| compound | case | functional | remark | oxygen-17 quadrupolar coupling C_Q [MHz] |
|---|---|---|---|---|
| a-InGaZnO<sub>4</sub> cooled at a rate of 270 × 10¹² K/s | O atom (bonded to 2 Ga and 2 Zn; 2.61 Å from the defect) at an O vacancy (charge 0; the missing O was bonded to 1 In, 2 Ga and 1 Zn; nearest metals In at 1.2 Å, Ga at 1.7 Å, Ga at 2.3 Å, Zn at 2.6 Å and In at 3.6 Å) | LAK on r²SCAN geometries | such values missed their lab check; a learned potential made the glass | 3.15 |